Calculated properties

Calculations on ordered YSc₀.₅In₀.₅N₂ in No. 10 with DFT (PBEsol) (remark: doubtful) yield a static dielectric constant ε_0 of 59.8.